Simulation summary

AlSeCl [P3m1] | HSE06+D3 | elastic constant C44: 2.49 GPa | Poisson's ratio (Hill average): 0.272
AuPt2La2 [P4/mbm] | PET-OMAD-S (machine-learned potential) | elastic constant C44: 33.08 GPa | Poisson's ratio (Hill average): 0.374 | longitudinal speed of sound in a polycrystal: 3.126 km/s | transverse speed of sound in a polycrystal: 1.403 km/s | elastic Debye temperature: 165.0 K
ZnAgScY [F-43m] | PBEsol | elastic constant C44: 40.62 GPa | Poisson's ratio (Hill average): 0.324 | longitudinal speed of sound in a polycrystal: 4.416 km/s | transverse speed of sound in a polycrystal: 2.255 km/s | elastic Debye temperature: 273.9 K
Ga4Ni2CoCa [R-3m] | MACE-MPA-0 (machine-learned potential) | elastic constant C44: 42.04 GPa | Poisson's ratio (Hill average): 0.281 | longitudinal speed of sound in a polycrystal: 4.606 km/s | transverse speed of sound in a polycrystal: 2.542 km/s | elastic Debye temperature: 335.0 K
Ti3AsSe3 [P63/m] | PET-OMat-S (machine-learned potential) | elastic constant C44: 55.51 GPa | Poisson's ratio (Hill average): 0.220 | longitudinal speed of sound in a polycrystal: 4.784 km/s | transverse speed of sound in a polycrystal: 2.865 km/s | elastic Debye temperature: 336.9 K
ThLa2CaN4 [I4/mmm] | PBEsol | elastic constant C44: 68.94 GPa | Poisson's ratio (Hill average): 0.292 | longitudinal speed of sound in a polycrystal: 5.496 km/s | transverse speed of sound in a polycrystal: 2.980 km/s | elastic Debye temperature: 382.6 K
TaGeSb [P4/nmm] | PET-OMAD-S (machine-learned potential) | elastic constant C44: 91.80 GPa | Poisson's ratio (Hill average): 0.252 | longitudinal speed of sound in a polycrystal: 4.619 km/s | transverse speed of sound in a polycrystal: 2.661 km/s | elastic Debye temperature: 331.1 K
CuPtCo [I4mm] | EAM (force field) | elastic constant C44: 84.66 GPa | Poisson's ratio (Hill average): 0.359 | longitudinal speed of sound in a polycrystal: 4.130 km/s | transverse speed of sound in a polycrystal: 1.939 km/s | elastic Debye temperature: 281.9 K
SrSbAsO6 [P312] | MACE-MPA-0 (machine-learned potential) | elastic constant C44: 38.22 GPa | Poisson's ratio (Hill average): 0.285 | longitudinal speed of sound in a polycrystal: 5.809 km/s | transverse speed of sound in a polycrystal: 3.184 km/s | elastic Debye temperature: 438.9 K
Ca3Pd2In3Ge [P-62m] | PBEsol | elastic constant C44: 35.80 GPa | Poisson's ratio (Hill average): 0.285 | longitudinal speed of sound in a polycrystal: 4.087 km/s | transverse speed of sound in a polycrystal: 2.240 km/s | elastic Debye temperature: 263.5 K
TiNbGe [P-62m] | MACE-MPA-0 (machine-learned potential) | elastic constant C44: 122.6 GPa | Poisson's ratio (Hill average): 0.277 | longitudinal speed of sound in a polycrystal: 6.559 km/s | transverse speed of sound in a polycrystal: 3.644 km/s | elastic Debye temperature: 476.9 K
Sn2CuCo [P-3m1] | PET-OMat-S (machine-learned potential) | elastic constant C44: 51.63 GPa | Poisson's ratio (Hill average): 0.336 | longitudinal speed of sound in a polycrystal: 4.157 km/s | transverse speed of sound in a polycrystal: 2.065 km/s | elastic Debye temperature: 262.8 K